Compound  Symmetry  System  Theory  Remark  Result
CuGe2As3  #9  -  RPBE  relaxed again to a volume 9% larger than its try's  adsorption energy of H by RPBE -0.42 eV
Zr4HfN4  #87  (211) surface, slab: large  RPBE  -  adsorption energy of H by RPBE -1.18 eV
Ni2LaGeSb  #129  -  RPBE  −0.12 eV on another face  adsorption energy of H by RPBE -0.44 eV
pyrite-type rhodium ditelluride  -  (100) surface  RPBE  -  adsorption energy of H by RPBE -0.04 eV; adsorption energy of OH by RPBE 0.84 eV; adsorption energy of H less that of OH by RPBE -0.88 eV
Ni8MnMg3  #160  (10-11) surface  RPBE  -  adsorption energy of H by RPBE -0.502 eV; adsorption energy of CO by RPBE -1.57 eV; adsorption energy of H less that of CO by RPBE 1.06 eV
Al3Gd2Si4  #64  (101) surface  RPBE  -  adsorption energy of H by RPBE -0.36 eV
Cu4ScP2  #136  (211) surface  RPBE  -  adsorption energy of H by RPBE -0.40 eV
Sn6InTe8  #148  (0001) surface  RPBE  -  adsorption energy of H by RPBE -0.01 eV; adsorption energy of OH by RPBE 0.18 eV; adsorption energy of H less that of OH by RPBE -0.19 eV